Simulation summary

Q: What does ωB97M-V//ωB97X-D3(BJ) give for the dissociation of CBrI2 into CI2 and Br in the gas phase (remark: not checked against measurements)?
A: The ΔE_diss(0 K) is 2.45 eV.